{"formula": "monoclinic B2O9S2", "sg": "#5", "case": "P = 1.5 GPa", "xc": "rev-vdW-DF2", "average volume per atom [A^3/atom]": 10.3}
{"formula": "trigonal CaSe3Sn2", "sg": "#164", "xc": "optB86b-vdW", "photon energy at which the absorption coefficient reaches 10 μm⁻¹ [eV]": 1.668, "optical reflectivity at a wavelength of 589 nm [%]": 45.66, "n(589 nm)": 4.955, "Im(ñ) at 589 nm": 1.004, "n(193 nm)": 0.929, "Im(ñ) at 193 nm": 1.720}
{"formula": "HfTaTi2O8", "sg": "C2/m", "case": "on the lattice of HfTaNb2O8", "xc": "PBEsol+DMFT", "calculated bandgap [eV]": 0.00}
{"formula": "orthorhombic AlCo3Rh3Ta", "sg": "#38", "xc": "PBEsol", "Debye temperature ΘD from the average sound velocity [K]": 429.7}
{"formula": "trigonal Mo3S2Se4TaTe2", "sg": "#156", "xc": "HSE06+D3(BJ)", "mean density of states in a window of roughly ±0.4 eV centred on EF [states/eV per atom]": 0.231}
{"formula": "orthorhombic CrIrNiTa", "sg": "#47", "xc": "HSE06", "mean density of states in a window of roughly ±0.2 eV centred on EF [states/eV per atom]": 0.400, "spin polarisation of the electronic states near the Fermi level [%]": -36.75, "maximum local spin moment [μ_B]": 2.802}
{"formula": "RuI3", "sg": "P63/mcm", "xc": "vdW-DF-C09", "mean density of states in a window of roughly ±0.2 eV centred on EF [states/eV per atom]": 0.941}
{"formula": "orthorhombic CoNi2PtSi4", "sg": "#25", "xc": "GFN1-xTB (tight binding)", "average volume per atom [A^3/atom]": 13.3}
{"formula": "RhCo3Ni2Ga6", "sg": "I4/mmm", "case": "-1.5% biaxial strain in the (110) plane", "xc": "PBEsol", "magnetic moment per atom [μB per atom]": 0.08}
{"formula": "monoclinic Bi2NiO8Pt", "sg": "#10", "xc": "optPBE-vdW", "remark": "doubtful: the average over energy may be far from the value at the Fermi level itself, and can even change the other way", "mean density of states in a window of roughly ±0.4 eV centred on EF [states/eV per atom]": 0.347}
{"formula": "cubic C3Sc4", "sg": "#220", "case": "+1% (001) biaxial strain", "xc": "TM", "calculated bandgap [eV]": 0.43}
{"formula": "Ba2FeTaO6", "sg": "P4/mmm", "case": "P4/mmm order with 33% unlike pairs", "xc": "HSE06", "maximum local spin moment [μ_B]": 4.237}
{"formula": "tetragonal Ga2HfMg2Rh2Zr", "sg": "#115", "xc": "PBEsol+SOC", "calculated bandgap [eV]": 0.00}
{"formula": "LaGdH2I4", "sg": "C2/m", "xc": "PET-OMat-S+D3(BJ) (machine-learned potential)", "minimum optical phonon frequency ω_min at the Γ point (imaginary modes negative) [cm⁻¹]": 18.31}
{"formula": "NiGe", "sg": "C2/m", "case": "+1.5% biaxial strain in the (001) plane", "xc": "PBEsol", "mean density of states in a window of roughly ±0.2 eV centred on EF [states/eV per atom]": 0.403, "energy relative to the unstrained structure [meV/atom]": 4.657, "mean in-plane normal stress in the tension-positive convention [GPa]": 3.749}
{"formula": "monoclinic ReSe4Sn", "sg": "#12", "xc": "HSE06", "remark": "doubtful: it includes the strain energy of another functional's geometry", "ΔHf [eV/atom]": -0.24}